Simulation summary

At the HSE06 level, LiGaO2 (lithium metagallate) (space group Cm, #8) shows a theoretical bandgap energy of 3.42 eV. When LiGaO2 (Pna21) is measured, the band gap is 5.2 eV.

According to Boltzmann equation in r2SCAN, LaN (lanthanum mononitride) (space group I4mm, #107) (temperature: 300) has a mean κ_lat at T = 300 K obtained by solving the phonon Boltzmann equation with r2SCAN force constants of 6.68 W/m·K, a minimum principal component of κph(300 K) from the BTE at the r²SCAN level of 6.00 W/m·K, a κL anisotropy (max/min) at 300 K from the r²SCAN phonon BTE of 1.17, a mean relative phonon linewidth at 300 K (BTE, r2SCAN) of 4.90 % and a relative coherence contribution to the lattice thermal conductivity at 300 K (BTE, r2SCAN) of 3.00 %.

According to r²SCAN, Ti2MnCo3Sb3 (space group Imm2, #44) has a theoretical bandgap energy of 0.00 eV.

According to HSE06, Zn2AsI (space group I-42d, #122) has a theoretical Eg (direct) of 2.24 eV and a theoretical energy gap including spin-orbit interaction of 2.04 eV.

According to r2SCAN+rVV10, CdRe2O8 (cadmium perrhenate) (space group P-3m1, #164) has an atomic volume of 14.9 Å³/atom.

According to r²SCAN, Al4Ti3SnTa2Nb2O24 (space group Pm, #6) has a formation energy from the elements of -3.06 eV per atom.

According to r²SCAN, NiZnGe (space group F-43m, #216) has a theoretical bandgap energy of 0.00 eV.

At the r²SCAN level, DyMgPdAg (space group F-43m, #216) shows a formation energy from the elements of -0.55 eV per atom.

At the PBEsol level, MgCoB4 (space group Pbam, #55) shows a ρ(300 K) for 8 nm × 8 nm wire of 49.0 micro-ohm cm.

At the r²SCAN level, Li3La2BiTe2O12 (space group I4122) shows a formation energy from the elements of -2.19 eV per atom.

According to a photodiode's simulation (drift-diffusion, with HSE06's gap and AMSET on r2SCAN's bands), GaZr2SbO8 (space group Immm) (wavelength: 193, thickness: 1200, diameter: 40, bias: 3, gap: HSE06, bands: semilocal) has a photodiode 3 dB bandwidth of 11.88 GHz, a QE at 193 nm of 100 %, a bandwidth × quantum efficiency of 11.88 GHz and a saturation current density J_sat of 2383.6 A/cm².

According to Boltzmann equation in r2SCAN, MgZnCl4 (space group P2_1/c, #14) has an off-diagonal share of κ_lat at 300 K with the r2SCAN meta-GGA of 22 %, a κL anisotropy (max/min) at 300 K from the r²SCAN phonon BTE of 1.87, a minimum principal component of κph(300 K) from the BTE at the r²SCAN level of 0.64 W/m·K, a mean relative phonon linewidth at 300 K (r2SCAN) of 4.6 % and a mean κ_lat at T = 300 K obtained by solving the phonon Boltzmann equation with r2SCAN force constants of 0.98 W/m·K.

At the r2SCAN+rVV10 level, a (100)-oriented AgTe7 surface (space group C2, #5) (remark: may be polar) shows an E_surf of 0.31 J m-2.

At the r²SCAN level, Cr2IrB6 (space group Cmcm, #63) shows an atomic volume of 8.3 Å³/atom.

At the r2SCAN, on the structure from r2SCAN level, La3Ti2Ge2Si2N11 (space group P4_2bc, #106) shows an electronic contribution to the dielectric constant (r2SCAN) of 5.96.

At the r²SCAN level, a (001)-oriented MnCo3 surface (space group P4/mmm, #123) shows an E_surf of 2.55 J m-2.